DFT results

formula; symmetry; system; theory; remark; result
N on S's site beside N on S's site in the same plane in free-standing monolayer 2H-WS2; -; -; r²SCAN+rVV10; such values missed their lab check; "E(2-/-) - E_VBM 2.05 eV; E_CBM - E(2-/-) -0.07 eV; vacuum-aligned ε(-1/-2) -3.90 eV"
amorphous oxide of Ga and Zn in the atomic ratio 1:5; -; "O atom (neighbours Ga at 1.82 Å (which has 3 O), Zn at 1.91 Å (4 O), Zn at 1.92 Å (4 O); 2.76 Å from the defect) at an O vacancy (charge +1; the missing O was bonded to 2 Ga and 1 Zn; nearest metals Ga at 1.8 Å, Ga at 2.0 Å, Zn at 2.6 Å, Zn at 3.0 Å and Zn at 3.4 Å)"; LAK on r²SCAN geometries; "a learned potential made the glass; this form is never the stable one in HSE06"; "atomic s spin population ρs in the PAW sphere 0.007 electrons; p component of the local spin magnetization in the PAW sphere 0.073 electrons"
aqueous half-reaction [SnF2(OH)2(H2O)2] + 2 e⁻ ⇌ [SnF2(OH)2]²⁻ + 2 H2O; -; -; LC-ωPBE-D3(BJ)/SMD//B3LYP-D4 with no outer waters and a literature proton hydration energy; "the same calculation in ωB97M-V/SMD missed its lab check; the method's mean absolute error on like measurements is 0.44 V"; standard potential E° vs. SHE -0.57 V
wurtzite GaN; -; Ge-Li pair (Ge_Ga–Li_Ga), charge -1, Cs symmetry; RPBE at r²SCAN's lattice; -; interatomic distance d_Li–N from the defect Li, averaged over 4 adjacent N atoms 2.003 angstrom
SiO₂; P3₁21; α-quartz structure, in shear on (01-11) along [-12-1-3], other stresses relaxed; DFT (PBEsol); the indices depend on the axes' setting, which may be turned 180° about c from the usual one; "shear component of the Cauchy stress at an imposed shear strain of 1.4% 0.43 GPa; shear component of the Cauchy stress at an imposed shear strain of 3.5% 1.04 GPa; shear component of the Cauchy stress at an imposed shear strain of 7% 2.01 GPa; shear component of the Cauchy stress at an imposed shear strain of 10.5% 2.96 GPa; shear component of the Cauchy stress at an imposed shear strain of 14% 3.95 GPa; shear component of the Cauchy stress at an imposed shear strain of 17.5% 5.04 GPa"
atomic H adsorbed on Al/Ni-terminated NiAl(110) precovered with 2.4 (Cp) per nm²; -; 1.64 nm² cell; RPBE//rev-vdW-DF2; "the same calculation in rev-vdW-DF2 missed its lab check on clean surfaces; the search may have missed a lower arrangement of the layer"; H₂(g)-referenced formation energy -0.15 eV
Ga₂O₃; C2/m; slip along [010] on the (001) plane, between atomic planes 0.72 Å apart, axes b < c < a; HSE06 on r²SCAN geometries; not checked against measurements; unstable SFE with both in-plane and out-of-plane relaxation 427 mJ/m²
wurtzite-structure Al₀.₆₇Sc₀.₃₃N with 16.7% of its cation sites occupied by B; -; (0001) film at +1% biaxial strain, one quasi-random Al24Sc16B8N48 cell; r²SCAN+rVV10; -; "effective coordination number of aluminum 3.9; mean bond distance of Al to its bonded neighbours 1.899 angstrom; effective coordination number of scandium 4.2; mean bond distance of Sc to its bonded neighbours 2.104 angstrom; effective coordination number of boron 2.9; mean bond distance of B to its bonded neighbours 1.504 angstrom"
Rh(110) with one top-layer Rh atom replaced by P; -; -; BEEF-vdW on rescaled rev-vdW-DF2 geometries; the same calculation in rev-vdW-DF2 missed its lab check on pure metals; "E_form(P_Rh) with respect to PH₃(g) − 3/2 H₂(g) and solid Rh -2.23 eV; energy change on moving the impurity to this site from an equivalent site 5.2 Å below the surface -1.76 eV"
hydroxylated anatase TiO₂(001) surface (4.7 terminal OH/nm²); -; C atom (bonded to 2 H, C and S) of intact adsorbed EtSH, coverage 0.78 per nm²; HSE06 ΔSCF on r²SCAN+rVV10 geometries; "its lab check passed, but had no case like this; the real surface's full reconstruction is left out"; BE(C 1s) relative to E_vac of the surface prior to adsorption (single-line experimental calibration) 290.95 eV
clean Ru(0001) vs. a-Si₃N₄ bearing 4.3 NH₂/nm² and 4.3 NH/nm²; -; "initial uptake of bis(ethylcyclopentadienyl)ruthenium after the inhibitor iodoethane (100 Pa; a layer with a one-molecule gap in each cell wherever it stays), precursor at 10 Pa"; transition-state theory on rev-vdW-DF2//r²SCAN+rVV10 (no better than guessing on published processes); "this method missed its lab check on sticking probabilities; first steps on ideal surfaces, not a film's selectivity; one patch of a glass that a learned potential made; the slab has a lower form; this approach missed its lab check on selectivity; uptake on Ru(0001) may be too high; uptake on Si3N4 is rough"; "log10[uptake rate on Ru(0001) / uptake rate on Si₃N₄] at 150 °C 24.3; log10[uptake rate on Ru(0001) / uptake rate on Si₃N₄] at 250 °C 20.7; log10[uptake rate on Ru(0001) / uptake rate on Si₃N₄] at 350 °C 18.2"
β-Ga2O3 (C2/m) with Si on 1.67% of the Ga sites (6.3×10²⁰ cm⁻³); -; periodic array of neutral dopants, site beside 4 O, at the undoped r2SCAN lattice, no spin-orbit coupling; TASK on r²SCAN geometries; not checked against measurements; ratio of free-electron concentration to dopant concentration 1
amorphous Al₂O₃ with 7.2 OH per 100 Å² of surface; -; reaction O-H* + GeCl4 → O-GeCl3* + HCl, 1.11 nm² cell; r²SCAN+rVV10; "not checked against measurements; one patch of a glass that a learned potential made; the slab has a lower form"; "final-state energy with products adsorbed, relative to reactants at infinite separation -0.77 eV; overall energy change of reaction from isolated reactants to isolated products -0.35 eV; gaseous product desorption energy 0.42 eV"
a-Si₃N₄ with 4.3 NH₂/nm² and 4.3 NH/nm²; -; etch step (*N)2(*NH)Si(NH2) + HF(g) + HF(g) → (*N)(*NH)SiF(NH2) + *NH + HF(g) (HF breaking the Si-N back bond (to *N), with a second HF as the proton's relay), at the Si that starts bonded to N at 1.71, N at 1.71, N at 1.81 and N at 1.85 Å, whose 1.81 Å bond breaks, 1.16 nm² cell; r²SCAN+rVV10; "one patch of a glass that a learned potential made; one site of one small amorphous model; the surface is metastable, as it has a lower form"; transition-state ZPVE relative to that of the separated reactants 0.24 eV
gas-phase ion-pair formation e⁻ + PhCF3 → Ph⁺ + CF3⁻ + e⁻; -; parent molecule: trifluoromethylbenzene; r²SCAN-D4//ωB97X-D3(BJ); not checked against measurements; thermochemical threshold Eth(0 K) 11.09 eV
amorphous In-Ga oxide (In:Ga = 1:1); -; O atom (bonded to 1 In and 2 Ga at 1.90 to 2.24 Å), defect-free, quenched sample 1; r²SCAN with semicore states; "such values missed their lab check; a learned potential made the glass"; ¹⁷O NMR quadrupolar coupling parameter C_Q 5.87 MHz
loss of Cl⁻ from gaseous TiCl₂Br₂⁻ to give TiClBr₂; -; -; ωB97M-V//ωB97X-D3(BJ); "not checked against measurements; unsure, as CCSD(T) disagrees"; 0 K dissociation energy 3.23 eV
Si4O5N2 on Si(001); -; "Si atom (bonded to 4 Si at 2.36 to 2.47 Å; 1.9 Å from the defect's centre; 5.9 Å into the Si from the interface) at a Si vacancy (charge -1; spin moment 1 μB; 5.1 Å into the Si from the interface) in a stack"; PBEsol ΔSCF on HSE06 geometries; "atoms' shifts narrowly missed their lab check; one small model of the interface; the mean of any spin-split line; atoms move off their sites; the defect has rebonded away from its first site; the frozen core made Si's shifts 12% too large in test molecules"; Si 2p binding energy shift with respect to the same atom without the defect -0.15 eV
3C-SiC; F-43m; vanadium incorporated on the C sublattice, charge +3, V relaxed off the site, like an interstitial beside a vacancy, no free-carrier scattering, 1e20 defects/cm³; r²SCAN + T-matrix and Boltzmann transport; "this method missed its lab check on dopants that give free carriers; the defect's scattering is probably a little low"; "mean phonon-defect scattering rate τ⁻¹ at a frequency of 2 THz 0.80 ns⁻¹; mean phonon-defect scattering rate τ⁻¹ at a frequency of 3 THz 6.6 ns⁻¹; mean phonon-defect scattering rate τ⁻¹ at a frequency of 4 THz 88 ns⁻¹; mean phonon-defect scattering rate τ⁻¹ at a frequency of 6 THz 150 ns⁻¹; mean phonon-defect scattering rate τ⁻¹ at a frequency of 8 THz 250 ns⁻¹; mean phonon-defect scattering rate τ⁻¹ at a frequency of 12 THz 210 ns⁻¹"
amorphous InGaZnO_x (In/Ga/Zn molar ratio 3/1/2); -; "O atom (of a hydroxyl; neighbours Ga at 1.92 Å (which has 5 O), Zn at 2.07 Å (4 O), In at 2.52 Å (5 O); H at 0.992 Å; 0.99 Å from the defect) at interstitial H (charge +1; as a hydroxyl; nearest metals Zn at 2.3 Å, Ga at 2.4 Å, Zn at 2.7 Å, In at 2.8 Å and Ga at 2.9 Å), 1 eV broadening, energy scale calibrated to ZnO's measured peak"; LAK with a full core hole on r²SCAN geometries; "such values missed their lab check; a learned potential made the glass"; "O K-edge absorption onset at a cross section of 0.25 Mb 534.17 eV; centre of gravity of the oxygen K-edge X-ray absorption spectrum over 528–548 eV 539.43 eV; O K-edge absorption peak energy (single peak) 537.5 eV"
amorphous InGaZnO_x (In/Ga/Zn molar ratio 3/2/1); -; "O atom (bonded to 2 In, 1 Ga and 1 Zn; 3.26 Å from the defect) at an O vacancy holding one H (charge +1; as H on metal; the missing O was bonded to 3 In and 1 Ga; nearest metals Ga at 2.1 Å, In at 2.2 Å, In at 2.3 Å, In at 2.6 Å and Zn at 3.6 Å)"; r2SCAN meta-GGA; "such values missed their lab check; a learned potential made the glass"; "¹⁷O NMR quadrupolar coupling parameter C_Q -3.71 MHz; EFG asymmetry parameter η 0.24"
Al at the bcc Mo Σ9 (114)[1-10] symmetric tilt GB; -; substituting for Mo 2.9 Å from the boundary plane, one solute atom per 0.84 nm²; r2SCAN meta-GGA; this method missed its lab check; impurity segregation energy with respect to the substitutional position in bulk Mo (negative = attractive) -0.03 eV
pair of neutral Sc and Cu atoms in vacuum; -; lowest electronic state found, the interaction energy over the bare nuclei's repulsion; scalar-relativistic r²SCAN; not checked against measurements; "φ(r = 0.2 Å) 0.256; φ(r = 0.25 Å) 0.195; φ(r = 0.3 Å) 0.150; φ(r = 0.35 Å) 0.119; φ(r = 0.4 Å) 0.0961; φ(r = 0.45 Å) 0.0790"
TiBr4 adsorbed on bare W(110); -; coverage 0.88 per nm², reacted: split into TiBr2 (on W) and 2 × Br (on W), 2 Br-Ti bonds opened; rev-vdW-DF2; "the same calculation in r2SCAN+rVV10 missed its lab check; other products may be lower"; adsorption energy of the reacted state relative to the gas-phase molecule (negative if exothermic) -4.25 eV